{"formula": "cubic ZrBaO3", "case": "+1% biaxial strain parallel to (110)", "xc": "GW (G0W0@LDA)", "calculated band gap [eV]": 4.7, "experiment": "unstrained ZrBaO3 (cubic perovskite, Pm-3m): band gap = 5.3 eV"}
{"formula": "SnGeS2", "sg": "Pmn2_1", "case": "pressurized to 8 GPa", "xc": "LDA", "volume [Å³ per atom]": 19}
{"formula": "InAuPd2", "sg": "Fm-3m", "case": "pressurized to 2.5 GPa", "xc": "LDA", "lattice constant a [Å]": 6.313, "density [g/cm³]": 13.85, "mean distance to the nearest neighbour [Å]": 2.734, "shortest distance from In to its first shell of neighbours [Å]": 2.734, "longest distance from In to its first shell of neighbours [Å]": 2.734, "change in volume [%]": -1.311}
{"formula": "Ti2HfBa3O9", "sg": "Amm2", "case": "-1.2% axial strain in the [001] direction", "xc": "SevenNet-l3i5+D3(BJ) (machine-learned potential)", "energy relative to the unstrained cell [meV/atom]": 1.140, "uniaxial stress, positive in tension [GPa]": -2.245}